Simulation summary

Crystal, Space group, Method, Remark, Result
Cd₆S₅Te, P31m, PET-OMat-S+D3(BJ) (machine-learned potential), -, min. optical phonon freq. at Γ (imag. as negative) 35.39 1/cm
AgEuFTe, P4/nmm, SevenNet-0 (machine-learned potential), -, min. optical phonon freq. at Γ (imag. as negative) 39.69 1/cm
Sr₂GaNbO₆ (strontium gallium niobium oxide), I4/m, PBEsol, -, min. optical phonon freq. at Γ (imag. as negative) 24.42 1/cm; average high-frequency dielectric constant 4.795; directionally averaged long-wavelength refractive index 2.190; refractive index difference ne − no 0.013
WBO4, I-4, PET-OMat-S (machine-learned potential), doubtful: it relaxed to a cell whose proportions differ from the given one's by over 8%, min. optical phonon freq. at Γ (imag. as negative) 135.3 1/cm
intermetallic Mn₇Al₂, P-3m1, PET-OMat-S (machine-learned potential), -, min. optical phonon freq. at Γ (imag. as negative) 129.4 1/cm
MgAlInS2Te2, C2, PBEsol, -, min. optical phonon freq. at Γ (imag. as negative) 51.81 1/cm
YNi4GaAl2, R-3m, MACE-MPA-0 (machine-learned potential), -, min. optical phonon freq. at Γ (imag. as negative) 96.05 1/cm
intermetallic Co₃Pt₅, P4/mmm, EAM (force field), -, min. optical phonon freq. at Γ (imag. as negative) 49.10 1/cm
intermetallic ScZrNi₄Al₂, P-6m2, HSE06, -, min. optical phonon freq. at Γ (imag. as negative) 112.3 1/cm
Co4AgNi, P-6m2, MACE-MPA-0 (machine-learned potential), -, min. optical phonon freq. at Γ (imag. as negative) 45.87 1/cm
Fe7Ni2, P-3m1, PBEsol, -, min. optical phonon freq. at Γ (imag. as negative) 130.5 1/cm
intermetallic PtAuAg₂, R-3m, PET-MAD-S 1.6 (machine-learned potential), -, min. optical phonon freq. at Γ (imag. as negative) 34.84 1/cm